Calculated properties

Q: What does HSE06 give for Ba3SrMg8 [R3m]?
A: The DOS near EF (about ±0.4 eV) is 0.755 states/eV per atom.

Q: What does r2SCAN give for NiAl5 [I4/mcm]?
A: The DOS near EF (about ±0.4 eV) is 0.268 states/eV per atom.

Task: estimate the r2SCAN result for a neutral In-site vacancy (site 1 of 3) in In3Al3N4As2 [Cm] (36-atom host supercell).
Answer: largest host-atom relaxation distance 0.656 angstrom

Task: estimate the optPBE-vdW result for Mn3Fe3Co [R3m] (remark: not the ground state).
Answer: computed energy band gap 0.0 eV

Q: What does HSE06 give for a (001)-cut slab of YCoAl2 (around 14 angstroms thick, outermost aluminum swapped out for germanium)?
A: The computed energy band gap is 0.0 eV.

Task: estimate the r2SCAN result for substitutional Mo on the Si site in tantalum disilicide (TaSi2) [P3112] (substituted fraction x = 1/18).
Answer: DOS near EF (about ±0.4 eV) 0.333 states/eV per atom

Q: What does LDA give for Mg2Zn2Al(100) [P4/mbm] (film 6.6 angstroms in thickness)?
A: The work function φ is 3.9 eV.

Task: estimate the PBEsol result for Mn3FeAu8Zn4 [Pm-3m].
Answer: cell volume per atom 15 Å³ per atom

Task: estimate the r2SCAN result for Li2Nb2Se3S(11-20) [P3m1] (film 3.4 angstroms in thickness).
Answer: mean nearest-neighbour (NN) spacing 2.494 angstrom, distance between the top and bottom atomic planes of the slab 2.372 angstrom and min. internuclear distance 2.408 angstrom

Q: What does HISS give for Ag2AuGaF6(010) [C2/m] (film 4.3 angstroms in thickness)?
A: The computed lowest direct bandgap is 4.232 eV.

Task: estimate the PET-MAD-S 1.6 (machine-learned potential) result for BeHfSi(11-20) [P63/mmc] (film 5.5 angstroms in thickness).
Answer: surface energy per unit area 2.3 J/m^2

Task: estimate the PBEsol result for As substituting for Sb in Mg2InSbN4 [Pmn21] (1 in 4).
Answer: computed widest gap in the density of states around EF 1.234 eV and computed energy separation between the highest filled and lowest empty states 1.234 eV

Q: What does r2SCAN give for CoAu5 [P4/mmm]?
A: The heat of formation is 0.1 eV/atom.

Q: What does r2SCAN give for a neutral Ir-site vacancy (next to 12 Ir) in Ir2Rh [P4/mmm] (54-atom host supercell)?
A: The DOS near EF (about ±0.4 eV) is 1.052 states/eV per atom.

Q: What does SOGGA11 give for CoSiGe [F-43m]?
A: The cell volume per atom is 14 Å³ per atom.

Q: What does PBEsol give for a neutral Hg-site vacancy (site 2 of 3) in CdHgSe2 [P3m1] (36-atom host supercell, chemical potentials taken from the elemental phases)?
A: The formation energy E_f is 2.3 eV.

As measured, Bi2Te3 (R-3m) has an electron affinity of 5.2 eV.
Task: estimate the HSE06 result for a sheet of rhombohedral Bi2Te3 [R-3m] (1 layer).
Answer: conduction band minimum below the vacuum level 4.3 eV

Task: estimate the r2SCAN result for the (001) surface of Pt3Ag2 [I4/mmm] (10.1 Å film).
Answer: surface energy per unit area 1.1 J/m^2

Q: What does PBEsol give for V3Pd6Cu2Ag [Cmmm]?
A: The heat of formation is -0.2 eV/atom.

Task: estimate the LDA result for substitutional Na on the Co site in PtCoO2 delafossite (substituted fraction x = 1/7) (remark: doubtful: it includes the strain energy of another functional's geometry).
Answer: ΔE_sub 0.3 eV

Task: estimate the r2SCAN result for substitutional In on the Mo site in orthorhombic CaMoO3 (substituted fraction x = 1/8).
Answer: unit-cell edge length a 5.612 angstrom, unit-cell parameter b 7.768 angstrom, lattice parameter c 5.435 angstrom, average distance from the impurity site to the 6 nearest atoms 2.122 angstrom and lattice volume change on a per-atom basis 0.955 %

Q: What does r2SCAN+rVV10 give for a neutral Ti-site vacancy (next to 8 Al and 4 Ti) in Ti3Nb3Al10 [Cmmm] (32-atom host supercell)?
A: The DOS near EF (about ±0.4 eV) is 0.530 states/eV per atom.

Task: estimate the LDA result for HfPt2Se4TeS [P1] (remark: doubtful: it includes the strain energy of another functional's geometry).
Answer: heat of formation -0.7 eV/atom

Q: What does PBEsol give for Mg6La3Zn3AsP8 [P-62m] (middle impurity pair)?
A: The computed widest gap in the density of states around EF is 0.525 eV and the computed energy separation between the highest filled and lowest empty states is 0.525 eV.

Q: What does optPBE-vdW give for Ca2LuSbO6(11-20) [R-3] (film 8.6 angstroms in thickness)?
A: The computed energy band gap is 2.3 eV.

Task: estimate the r2SCAN+SOC result for the (10-10) surface of SrAu2In [P63/mmc] (8.3 Å film).
Answer: work function φ 3.4 eV

Task: estimate the SevenNet-0 (machine-learned potential) result for the (11-20) surface of NaLiO2 [P63/mmc] (6.6 Å film).
Answer: surface energy per unit area 0.5 J/m^2

Task: estimate the HSE06 result for a (010)-cut slab of HgGa2Se2 (~9 Å thick ({11-20} of the parent hexagonal lattice)).
Answer: computed lowest direct bandgap 1.498 eV

Q: What does rVV10 give for Bi substituting for Te (next to 1 Mo and 2 Nb) in NbMo3Se6Te2 [P1] (1 in 4) (remark: doubtful: it relaxed to a cell whose proportions differ from the given one's by over 8%)?
A: The DOS near EF (about ±0.4 eV) is 0.266 states/eV per atom.

Q: What does r2SCAN give for substitutional Mo on the Ti site (8-fold site) in Ti3Co5 [Cmmm] (substituted fraction x = 1/12) (remark: doubtful: it includes the strain energy of another functional's geometry)?
A: The ΔE_sub is 1.2 eV.

Task: estimate the HSE06 result for the neutral Cu interstitial in K2AcBiSe4 [P2/m] (32-atom host supercell, chemical potentials taken from the elemental phases) (remark: doubtful: it includes the strain energy of another functional's geometry).
Answer: formation energy E_f 1.3 eV

Task: estimate the r2SCAN+rVV10 result for the (11-20) surface of MoRu2Co [P-6m2] (4.0 Å film).
Answer: total magnetic moment per atom 0.6 Bohr magnetons per atom